Relaxed structures from a DFT study of these cases:
- an O vacancy with 2 N in place of 2 O beside it near the interface of amorphous Al2O3 on amorphous InGaZnO4
- an O vacancy near the interface of amorphous Al2O3 on amorphous InGaZnO4

They can include metastable forms and reference structures, such as a clean host or a free molecule. Learned potentials proposed many of the starting structures, and made any amorphous part.

A periodic cell (Al52Ga20In20N2O155Zn20, charge +6), relaxed in HSE06:
269
Lattice="11 0 0 0 11 0 0 0 25.6374" pbc="T T T"
O 7.529 9.413 0.055
O 1.108 7.17 0.432
In 2.724 3.91 0.52
N 10.516 9.146 0.501
Zn 6.899 0.14 0.6
Zn 3.665 0.497 0.614
Ga 8.053 3.488 0.768
O 6.372 7.255 0.843
O 3.939 5.515 1.045
In 3.148 7.51 0.994
Ga 5.777 5.498 1.076
O 6.108 3.095 1.243
O 8.997 5.042 1.272
O 3.148 9.648 1.345
O 0.185 0.557 1.423
In 10.838 6.028 1.505
O 2.961 2.132 1.588
Zn 10.868 2.863 1.732
O 9.063 2.373 1.871
In 7.668 8.536 1.965
O 5.437 0.211 2.113
O 1.02 4.348 2.097
Zn 1.564 10.328 2.099
O 8.378 10.466 2.47
Ga 5.743 1.948 2.604
O 9.347 7.393 2.631
Ga 10.041 0.084 2.866
O 6.3 5.471 2.925
O 4.137 7.593 2.894
Zn 8.34 5.613 3.178
In 4.245 9.704 3.231
Ga 2.741 1.964 3.421
O 0.911 6.646 3.421
O 0.227 9.644 3.398
O 6.304 9.018 3.622
O 2.639 0.146 3.683
Zn 8.787 2.63 3.821
O 7.038 1.836 3.895
O 4.487 2.527 3.853
Ga 1.354 4.774 3.935
Ga 10.609 7.938 3.918
Zn 4.974 4.49 4.059
Zn 2.789 7.061 4.201
O 10.021 1.151 4.341
O 1.479 2.903 4.333
O 9.322 4.388 4.334
In 7.307 10.773 4.322
In 5.887 7.116 4.391
O 3.171 5.132 4.473
O 3.008 8.806 4.99
Zn 1.513 10.057 4.997
O 7.789 6.721 5.11
Ga 5.538 2.22 5.559
O 6.145 3.978 5.55
O 8.652 9.947 5.613
O 10.609 8.053 5.693
O 6.062 0.481 5.827
Zn 0.015 3.115 5.801
O 0.885 4.978 5.806
In 8.252 4.817 6.066
O 4.909 6.796 6.163
In 9.773 0.498 6.417
In 2.729 4.053 6.43
O 3.936 2.273 6.552
O 9.341 2.609 6.636
In 8.656 8.111 6.68
O 0.817 10.729 6.689
Zn 0.29 6.558 6.772
In 3.758 8.313 6.962
Zn 2.567 0.946 7.231
O 1.307 2.64 7.264
O 3.954 10.371 7.326
O 9.437 6.222 7.385
Zn 5.612 5.434 7.514
O 1.718 7.739 7.598
In 6.373 10.779 7.736
O 7.012 8.765 7.824
O 7.369 4.47 7.888
O 3.983 4.464 7.981
Ga 0.812 9.347 7.974
O 8.456 0.43 8.097
O 6.077 1.867 8.499
In 8.104 2.558 8.473
Ga 4.404 2.713 8.554
O 10.109 9.028 8.613
O 3.301 1.216 9.149
In 0.38 3.083 9.091
Zn 8.576 5.518 9.069
O 4.177 8.341 9.057
Ga 3.851 10.233 9.221
O 5.903 6.143 9.353
O 1.936 9.782 9.412
O 10.994 1.094 9.524
O 9.484 3.769 9.564
Zn 2.294 7.634 9.638
In 6.278 8.158 9.695
O 5.677 10.431 9.779
In 9.371 10.948 9.967
O 1.882 3.955 10.085
Zn 1.654 0.494 10.248
O 8.376 7.076 10.236
Ga 10.039 7.914 10.166
O 4.668 3.426 10.361
O 0.554 6.948 10.407
Zn 6.138 1.316 10.509
O 8.099 1.545 10.543
Ga 4.772 5.295 10.503
O 3.277 6.458 10.844
Ga 3.048 2.999 11.234
O 9.825 9.416 11.29
In 1.405 5.409 11.646
O 2.232 1.459 11.748
In 9.187 2.889 11.737
O 3.464 9.419 11.857
Zn 7.625 6.333 11.991
Ga 4.287 7.569 12.043
O 5.96 8.534 11.956
O 10.938 3.888 12.146
O 5.51 5.993 12.117
O 5.319 1.292 12.23
O 8.15 4.569 12.413
Zn 5.072 10.4 12.415
O 3.012 4.254 12.53
O 10.226 1.229 12.785
Ga 1.04 1.366 13.117
Ga 9.899 8.97 13.085
O 8.398 7.801 13.23
Ga 2.365 9.2 13.335
O 0.654 8.312 13.415
Zn 4.454 4.926 13.508
O 3.298 7.436 13.571
Ga 6.049 2.098 13.67
Ga 6.79 8.507 13.746
O 7.908 2.277 13.775
O 0.915 5.599 13.777
Al 0.066 4.09 13.89
O 1.601 10.826 13.929
O 5.963 3.88 14.114
Al 7.834 4.138 14.093
O 6.349 10.25 14.056
O 1.017 2.693 14.359
O 9.615 10.01 14.559
Al 0.845 7.049 14.674
In 9.414 1.132 14.766
O 9.57 4.009 14.861
O 7.559 5.65 15.078
O 3.246 9.343 15.126
O 5.851 7.692 15.239
O 5.421 1.515 15.349
Al 3.776 7.618 15.341
O 4.22 5.8 15.368
Al 6.3 0.013 15.641
O 10.349 7.294 15.55
Al 2.062 10.538 15.637
O 3.156 3.491 15.796
Al 5.923 5.778 15.845
O 2.094 6.908 15.922
Al 8.802 6.555 15.991
Al 9.967 9.02 15.979
Al 1.476 2.646 16.098
Al 2.593 5.134 16.102
O 7.944 0.422 16.175
O 2.287 1.106 16.298
Al 4.72 2.877 16.328
O 0.799 4.375 16.444
O 8.34 8.296 16.363
O 0.604 9.695 16.355
O 10.62 2.01 16.506
Al 9.935 3.723 16.683
O 5.838 4.207 16.813
O 5.701 9.847 16.823
Al 6.654 8.282 16.902
O 8.201 2.985 17.188
O 9.058 5.303 17.247
O 4.107 7.764 17.315
O 6.752 6.466 17.403
Al 7.392 4.485 17.608
Al 8.039 1.331 17.67
O 2.858 10.291 17.7
O 4.391 2.045 17.839
Al 4.307 9.419 17.79
O 2.73 5.266 17.888
Al 1.107 9.709 18.042
Al 2.753 1.193 18.089
O 1.641 2.661 18.127
Al 2.8 6.953 18.186
Al 1.199 4.44 18.429
O 10.343 9.148 18.546
O 6.614 0.737 18.551
Al 10.985 1.904 18.605
O 10.392 3.632 18.615
O 9.413 0.931 18.694
O 6.884 8.59 18.703
O 0.957 0.307 18.789
O 0.215 5.923 18.803
O 1.613 8.162 18.778
Al 7.328 6.876 19.131
Al 9.573 5.2 19.223
Al 10.773 7.544 19.306
Al 5.223 1.691 19.355
O 7.617 4.843 19.361
O 9.049 6.98 19.467
Al 6.531 10.188 19.519
Al 9.555 10.4 19.508
O 4.742 9.455 19.605
O 3.485 1.082 19.844
O 3.342 6.882 19.974
O 5.974 6.443 20.254
O 6.061 2.907 20.416
O 1.869 4.466 20.362
O 8.068 10.247 20.398
O 0.558 1.948 20.506
Al 1.118 0.257 20.615
Al 6.248 4.705 20.74
Al 5.113 7.921 20.697
Al 2.204 8.169 20.715
O 2.322 9.927 20.7
O 5.712 0.43 20.776
Al 3.97 10.693 20.846
O 10.534 10.492 20.921
O 0.547 7.465 20.972
O 9.843 5.056 21.092
Al 3.091 5.514 21.102
Al 1.434 3.107 21.392
Al 6.642 1.709 21.738
O 4.511 4.657 21.702
O 6.37 8.701 21.661
Al 0.379 5.807 21.81
O 3.78 8.203 21.879
Al 7.659 9.746 22.017
O 8.357 2.266 22.088
Al 8.9 4.008 22.14
O 7.307 4.851 22.252
O 1.115 0.239 22.527
O 2.74 2.462 22.485
O 2.1 6.063 22.479
O 0.482 3.993 22.55
Al 10.462 10.668 22.634
O 3.981 0.012 22.684
O 9.251 9.291 22.82
Al 4.22 3.368 22.907
O 7.058 0.158 22.952
O 5.734 2.465 23.083
Al 2.544 0.835 23.264
O 10.836 6.674 23.459
Al 4.306 7.946 23.509
Al 9.476 7.724 23.56
Al 5.441 10.865 23.69
Al 8.741 1.926 23.822
Al 6.89 5.682 23.754
O 9.355 3.686 23.896
O 5.547 6.77 23.906
O 10.049 0.691 24.077
O 7.985 7.089 24.093
Al 0.111 3.901 24.223
Al 1.553 6.559 24.252
O 5.301 9.213 24.281
O 2.958 7.607 24.527
O 4.154 3.437 24.678
O 2.085 0.591 24.928
O 1.347 4.924 24.922
Al 6.581 8.087 24.908
Al 5.808 2.688 24.987
O 5.274 0.873 25.145
O 7.617 2.022 25.161
O 6.708 4.603 25.171
Al 0.418 0.974 25.337
N 10.055 8.711 25.259
O 0.336 2.681 25.431

A periodic cell (Al52Ga20In20N2O155Zn20, charge +5, net moment 1 μB), relaxed in HSE06:
269
Lattice="11 0 0 0 11 0 0 0 25.6374" pbc="T T T"
O 7.591 9.438 0.059
In 2.736 3.911 0.511
O 1.104 7.166 0.45
Zn 6.922 0.148 0.587
Zn 3.696 0.514 0.617
Ga 8.065 3.493 0.773
O 6.386 7.3 0.899
In 3.149 7.497 1.018
O 3.955 5.521 1.063
Ga 5.796 5.534 1.084
O 6.137 3.078 1.248
O 8.971 5.062 1.29
O 3.171 9.627 1.345
O 0.213 0.573 1.429
In 10.808 6.042 1.502
O 3.007 2.158 1.606
Zn 10.934 2.787 1.619
O 9.103 2.383 1.849
In 7.764 8.562 1.952
Zn 1.568 10.302 2.048
O 5.443 0.212 2.111
O 0.999 4.34 2.072
O 8.401 10.494 2.488
Ga 5.76 1.944 2.609
O 9.368 7.378 2.665
Ga 10.074 0.094 2.857
O 6.306 5.463 2.936
O 4.153 7.588 2.919
Zn 8.343 5.606 3.194
In 4.268 9.702 3.221
Ga 2.76 1.957 3.421
O 0.938 6.642 3.417
O 0.247 9.635 3.38
O 6.333 9.027 3.614
O 2.653 0.138 3.665
Zn 8.82 2.624 3.783
O 7.062 1.84 3.895
O 4.508 2.517 3.869
Ga 1.359 4.765 3.906
Ga 10.644 7.934 3.922
Zn 4.98 4.488 4.057
Zn 2.804 7.053 4.223
O 10.048 1.151 4.348
O 1.513 2.904 4.347
In 7.324 10.776 4.326
O 9.323 4.375 4.352
In 5.9 7.128 4.37
O 3.175 5.122 4.464
O 3.01 8.805 5
Zn 1.53 10.07 4.977
O 7.787 6.712 5.124
Ga 5.539 2.216 5.564
O 6.137 3.977 5.567
O 8.662 9.945 5.624
O 10.618 8.048 5.699
O 6.078 0.484 5.831
Zn 0.002 3.116 5.78
O 0.882 4.971 5.787
In 8.245 4.804 6.071
O 4.915 6.798 6.148
In 9.779 0.5 6.42
In 2.719 4.026 6.402
O 3.933 2.251 6.555
O 9.345 2.603 6.654
In 8.657 8.102 6.677
O 0.827 10.72 6.682
Zn 0.291 6.541 6.766
In 3.766 8.306 6.961
Zn 2.558 0.933 7.232
O 1.292 2.628 7.255
O 3.971 10.364 7.331
O 9.439 6.213 7.39
Zn 5.6 5.421 7.494
O 1.721 7.724 7.597
In 6.364 10.771 7.738
O 7.014 8.759 7.828
O 7.362 4.462 7.895
O 3.968 4.451 7.961
Ga 0.809 9.331 7.96
O 8.449 0.424 8.099
O 6.065 1.861 8.508
In 8.092 2.549 8.477
Ga 4.39 2.706 8.55
O 10.106 9.02 8.605
O 3.289 1.205 9.147
In 0.366 3.072 9.083
Zn 8.574 5.507 9.07
O 4.174 8.335 9.06
Ga 3.847 10.224 9.226
O 5.884 6.137 9.335
O 1.928 9.773 9.402
O 10.988 1.081 9.52
O 9.474 3.758 9.567
Zn 2.284 7.624 9.629
In 6.276 8.147 9.696
O 5.673 10.425 9.783
In 9.362 10.94 9.965
O 1.867 3.955 10.074
O 8.363 7.067 10.233
Ga 10.026 7.908 10.16
Zn 1.647 0.481 10.252
O 4.646 3.424 10.357
O 0.538 6.939 10.394
Zn 6.123 1.304 10.518
O 8.085 1.532 10.546
Ga 4.758 5.293 10.493
O 3.264 6.455 10.837
Ga 3.027 3.004 11.235
O 9.808 9.408 11.286
In 1.378 5.402 11.637
O 2.218 1.46 11.744
In 9.171 2.865 11.749
O 3.448 9.424 11.855
Zn 7.611 6.326 11.999
Ga 4.28 7.57 12.031
O 5.949 8.535 11.961
O 10.939 3.838 12.129
O 5.504 5.988 12.101
O 5.31 1.287 12.243
O 8.154 4.564 12.415
Zn 5.056 10.396 12.435
O 2.995 4.263 12.528
O 10.212 1.212 12.796
Ga 1.027 1.369 13.12
Ga 9.876 8.969 13.088
O 8.374 7.797 13.222
Ga 2.35 9.19 13.338
O 0.632 8.315 13.412
Zn 4.444 4.931 13.507
O 3.302 7.431 13.556
Ga 6.035 2.094 13.689
O 0.821 5.614 13.723
O 7.896 2.267 13.782
Ga 6.773 8.501 13.765
Al 0.042 4.075 13.876
O 1.591 10.826 13.923
O 5.958 3.881 14.099
Al 7.828 4.134 14.097
O 6.327 10.245 14.076
O 1.032 2.708 14.351
O 9.569 9.997 14.559
Al 0.794 7.039 14.663
In 9.401 1.12 14.785
O 9.557 4.003 14.859
O 7.545 5.644 15.081
O 3.204 9.324 15.128
O 5.828 7.683 15.245
Al 3.746 7.598 15.34
O 5.411 1.513 15.37
O 4.215 5.783 15.368
O 10.32 7.3 15.571
Al 2.027 10.529 15.639
Al 6.286 0.006 15.667
O 3.14 3.479 15.824
Al 5.911 5.758 15.856
O 2.073 6.869 15.851
Al 8.776 6.547 16.017
Al 9.925 9.03 16.002
Al 1.449 2.628 16.105
Al 2.584 5.127 16.116
O 7.932 0.401 16.203
O 2.271 1.092 16.303
O 0.549 9.739 16.347
Al 4.692 2.855 16.367
O 8.3 8.29 16.36
O 10.591 1.993 16.451
O 0.786 4.359 16.462
Al 9.923 3.696 16.692
O 5.825 4.184 16.825
O 5.664 9.838 16.832
Al 6.619 8.273 16.913
O 8.187 2.963 17.198
O 9.047 5.276 17.251
O 4.071 7.753 17.316
O 6.739 6.45 17.405
Al 7.38 4.458 17.63
Al 8.038 1.312 17.701
O 2.82 10.272 17.709
Al 4.273 9.405 17.806
O 4.349 2.014 17.87
O 2.721 5.286 17.891
Al 1.054 9.695 18.039
Al 2.71 1.153 18.11
O 1.605 2.626 18.132
Al 2.764 6.971 18.228
Al 1.212 4.417 18.447
O 10.279 9.175 18.541
O 6.595 0.732 18.562
O 10.371 3.604 18.63
O 1.477 8.092 18.596
O 9.411 0.941 18.74
Al 10.983 1.897 18.718
O 6.859 8.579 18.709
O 0.936 0.276 18.844
O 0.222 5.866 18.888
Al 7.317 6.869 19.132
Al 9.57 5.188 19.235
Al 10.784 7.548 19.257
Al 5.182 1.663 19.383
O 7.598 4.826 19.382
O 9.044 6.961 19.401
Al 6.522 10.179 19.54
O 4.729 9.445 19.61
Al 9.57 10.411 19.573
O 3.424 1.024 19.872
O 3.286 6.94 20.004
O 5.937 6.437 20.236
O 2.002 4.359 20.284
O 5.99 2.916 20.427
O 8.058 10.261 20.407
O 0.56 1.927 20.552
Al 1.12 0.204 20.679
Al 5.115 7.929 20.703
O 5.677 0.428 20.771
Al 6.213 4.712 20.758
O 2.294 9.81 20.75
Al 3.935 10.632 20.865
Al 3.082 5.499 21.047
O 0.444 7.538 20.957
O 10.528 10.474 21.009
O 9.811 5.079 21.108
Al 2.189 8.049 21.059
Al 1.472 3.106 21.38
O 6.389 8.703 21.639
Al 6.613 1.704 21.734
O 4.49 4.701 21.742
Al 0.28 5.919 21.839
O 3.852 8.222 21.948
O 8.294 2.335 22.047
Al 7.686 9.735 22.029
Al 8.839 4.054 22.121
O 7.267 4.9 22.273
O 2.07 6.298 22.318
O 2.763 2.475 22.5
O 0.603 4.118 22.505
O 1.164 0.239 22.556
O 3.999 10.997 22.693
Al 10.52 10.566 22.759
O 7.049 0.17 22.927
Al 4.23 3.387 22.923
O 9.203 9.26 22.862
O 5.729 2.474 23.087
Al 2.586 0.852 23.28
O 10.839 6.711 23.5
Al 4.351 7.95 23.573
Al 5.459 10.869 23.692
Al 8.742 1.983 23.757
O 9.413 3.722 23.825
Al 6.936 5.717 23.801
Al 9.533 7.827 23.822
O 10.028 0.817 23.968
O 5.589 6.79 23.97
Al 0.179 3.86 24.159
O 8.03 7.09 24.212
Al 1.511 6.602 24.308
O 5.337 9.228 24.325
O 2.971 7.58 24.539
O 4.183 3.46 24.693
N 0.008 9.778 24.829
O 2.184 0.639 24.949
O 1.392 4.922 24.876
Al 5.832 2.699 24.989
Al 6.625 8.107 24.954
O 7.642 2.084 25.121
O 5.32 0.882 25.151
O 6.722 4.628 25.203
Al 0.431 0.832 25.264
O 0.412 2.603 25.341
N 10.384 8.904 25.272

A periodic cell (Al52Ga20In20N2O155Zn20, charge +4, net moment 2 μB), relaxed in HSE06:
269
Lattice="11 0 0 0 11 0 0 0 25.6374" pbc="T T T"
O 7.532 9.411 0.104
In 2.676 3.899 0.511
Zn 6.901 0.171 0.571
Zn 3.624 0.467 0.704
Ga 8.094 3.548 0.678
O 0.944 7.417 0.676
O 6.103 7.303 0.841
In 3.819 7.535 0.98
Ga 5.825 5.344 1.095
O 3.979 5.446 1.127
O 6.087 3.171 1.206
O 8.94 5.142 1.242
Zn 1.236 9.267 1.393
O 3.182 9.539 1.405
O 0.297 0.779 1.525
In 10.82 5.971 1.541
O 3.095 2.186 1.646
Zn 10.97 2.736 1.645
O 9.085 2.48 1.779
In 7.722 8.595 1.99
O 5.448 0.245 2.095
O 1.002 4.305 2.126
O 8.512 10.485 2.481
Ga 5.718 1.999 2.567
O 9.303 7.391 2.687
Ga 10.232 0.05 2.819
O 6.339 5.483 2.932
O 4.247 7.598 3.052
Zn 8.344 5.598 3.183
O 0.338 9.522 3.227
In 4.213 9.759 3.301
Ga 2.776 1.944 3.442
O 0.874 6.589 3.469
O 6.351 9.087 3.619
Zn 8.854 2.613 3.713
O 7.068 1.883 3.816
O 2.852 0.21 3.944
O 4.53 2.588 3.875
Ga 10.605 7.922 3.929
Ga 1.351 4.741 3.952
Zn 4.983 4.545 4.069
Zn 2.753 7.05 4.174
O 10.043 1.103 4.326
O 9.328 4.369 4.332
In 7.397 10.841 4.276
O 1.535 2.89 4.392
In 5.927 7.176 4.413
O 3.167 5.136 4.494
Zn 1.534 10.091 4.872
O 2.944 8.752 5.028
O 7.8 6.72 5.15
Ga 5.564 2.249 5.532
O 6.158 4.014 5.569
O 8.651 9.938 5.625
O 10.616 8.062 5.704
O 6.182 0.552 5.822
Zn 0.033 3.076 5.801
O 0.881 4.945 5.833
In 8.26 4.793 6.061
O 4.955 6.806 6.187
In 9.788 0.482 6.404
In 2.739 4.02 6.416
O 3.98 2.261 6.566
O 0.836 10.703 6.634
O 9.367 2.591 6.652
In 8.661 8.103 6.684
Zn 0.294 6.539 6.761
In 3.747 8.286 6.952
Zn 2.606 0.909 7.167
O 1.331 2.598 7.269
O 4.032 10.352 7.297
O 9.448 6.21 7.392
Zn 5.623 5.414 7.496
O 1.714 7.707 7.609
In 6.382 10.772 7.711
O 7.032 8.765 7.84
O 7.384 4.45 7.896
Ga 0.813 9.33 7.92
O 3.985 4.452 7.979
O 8.47 0.42 8.097
O 6.084 1.853 8.532
In 8.109 2.538 8.473
Ga 4.41 2.696 8.549
O 10.12 9.022 8.603
O 3.309 1.185 9.125
In 0.383 3.058 9.076
Zn 8.591 5.499 9.067
O 4.171 8.335 9.053
Ga 3.866 10.229 9.19
O 5.897 6.134 9.344
O 1.942 9.777 9.362
O 0.003 1.078 9.54
O 9.492 3.747 9.564
Zn 2.281 7.637 9.631
In 6.269 8.151 9.69
O 5.686 10.413 9.774
In 9.377 10.932 9.957
O 1.867 3.953 10.082
Zn 1.675 0.474 10.237
O 8.375 7.058 10.23
Ga 10.031 7.905 10.153
O 4.644 3.422 10.362
O 0.545 6.947 10.409
Zn 6.141 1.284 10.519
O 8.101 1.52 10.55
Ga 4.754 5.292 10.485
O 3.262 6.457 10.834
Ga 3.029 3.004 11.24
O 9.811 9.401 11.283
In 1.38 5.405 11.642
O 2.222 1.455 11.744
In 9.18 2.865 11.742
O 3.432 9.422 11.869
Zn 7.604 6.318 11.986
Ga 4.27 7.569 12.034
O 5.936 8.536 11.96
O 10.93 3.863 12.134
O 5.497 5.988 12.1
O 5.314 1.282 12.239
O 8.14 4.553 12.403
Zn 5.046 10.393 12.433
O 2.993 4.264 12.531
O 10.215 1.222 12.797
Ga 1.03 1.367 13.124
Ga 9.867 8.956 13.082
O 8.364 7.789 13.211
O 0.622 8.31 13.425
Ga 2.336 9.193 13.351
Zn 4.442 4.934 13.506
O 3.293 7.424 13.561
Ga 6.031 2.092 13.689
O 0.837 5.614 13.742
O 7.889 2.265 13.787
Ga 6.765 8.497 13.761
Al 0.041 4.081 13.882
O 1.57 10.824 13.942
O 5.952 3.88 14.093
Al 7.824 4.133 14.089
O 6.327 10.245 14.07
O 1.048 2.721 14.338
O 9.546 9.989 14.544
Al 0.786 7.038 14.679
In 9.393 1.115 14.784
O 9.549 4.02 14.853
O 7.532 5.642 15.073
O 3.177 9.318 15.131
O 5.815 7.675 15.233
Al 3.745 7.596 15.338
O 5.406 1.51 15.37
O 4.203 5.775 15.372
O 10.303 7.297 15.574
Al 6.287 0.004 15.664
Al 2.002 10.521 15.669
O 3.132 3.472 15.835
Al 5.902 5.743 15.857
O 2.065 6.87 15.874
Al 8.76 6.536 16.02
Al 9.894 9.03 15.993
Al 1.427 2.622 16.102
Al 2.573 5.117 16.118
O 7.93 0.387 16.211
O 2.257 1.095 16.305
O 10.575 1.996 16.398
Al 4.68 2.841 16.378
O 8.278 8.281 16.354
O 0.504 9.747 16.368
O 0.776 4.357 16.464
Al 9.905 3.683 16.691
O 5.818 4.171 16.826
O 5.641 9.833 16.801
Al 6.594 8.27 16.908
O 8.173 2.941 17.203
O 9.032 5.262 17.248
O 4.062 7.768 17.283
O 6.725 6.44 17.4
Al 7.375 4.439 17.637
Al 8.018 1.288 17.723
O 2.767 10.264 17.682
Al 4.243 9.428 17.773
O 4.332 2.005 17.879
O 2.707 5.293 17.892
Al 2.685 1.151 18.122
O 1.574 2.614 18.133
Al 1.006 9.698 18.068
Al 2.734 6.995 18.172
Al 1.199 4.413 18.452
O 6.567 0.698 18.565
O 10.356 3.598 18.629
O 1.437 8.083 18.589
O 10.248 9.181 18.583
O 9.412 0.954 18.749
O 6.832 8.568 18.695
Al 10.977 1.905 18.788
O 0.911 0.275 18.889
O 0.21 5.862 18.908
Al 7.299 6.869 19.13
Al 9.565 5.172 19.265
Al 10.751 7.547 19.283
Al 5.171 1.638 19.391
O 7.598 4.805 19.387
O 9.022 6.938 19.418
O 4.667 9.462 19.556
Al 6.479 10.131 19.594
Al 9.567 10.434 19.615
O 3.394 1.009 19.868
O 3.339 6.981 19.931
O 2.011 4.312 20.245
O 5.938 6.427 20.238
O 5.997 2.901 20.428
O 8.037 10.34 20.398
O 0.537 1.945 20.597
Al 5.028 7.909 20.615
Al 1.091 0.198 20.737
O 5.632 0.431 20.779
Al 6.219 4.7 20.755
O 2.254 9.787 20.764
Al 3.098 5.495 20.929
Al 3.895 10.611 20.865
O 0.36 7.577 20.981
O 9.862 5.018 21.133
Al 2.15 8.009 21.082
O 10.505 10.473 21.066
Al 1.47 3.126 21.411
O 6.324 8.803 21.431
O 4.485 4.704 21.692
Al 6.585 1.693 21.754
Al 0.313 5.943 21.882
O 3.842 8.238 21.933
Al 7.609 9.777 21.988
O 8.282 2.308 22.088
Al 8.85 4.02 22.138
O 2.099 6.36 22.115
O 7.3 4.904 22.261
O 2.773 2.477 22.487
O 1.148 0.254 22.59
O 0.718 4.186 22.589
O 3.959 10.989 22.691
O 9.059 9.277 22.814
Al 10.524 10.476 22.839
O 6.965 0.163 22.939
Al 4.21 3.424 22.905
O 5.7 2.504 23.085
Al 2.571 0.873 23.295
O 10.811 6.659 23.535
Al 4.294 7.89 23.546
Al 5.387 10.85 23.708
Al 8.776 1.943 23.785
O 9.441 3.696 23.844
Al 7 5.755 23.772
Al 9.594 7.928 23.779
O 5.622 6.798 23.865
O 10.043 0.772 24.041
Al 0.187 3.964 24.217
O 8.073 7.147 24.246
O 5.282 9.19 24.31
N 0.013 9.124 24.38
Al 1.312 6.86 24.635
O 2.974 7.508 24.633
O 4.153 3.52 24.679
Al 6.609 8.102 24.924
O 2.235 0.683 24.972
Al 5.786 2.674 24.958
O 7.608 2.075 25.106
O 1.206 5.129 25.112
O 5.271 0.879 25.153
O 6.784 4.657 25.16
O 0.55 2.664 25.32
Al 0.477 0.846 25.355
N 0.232 9.852 25.369
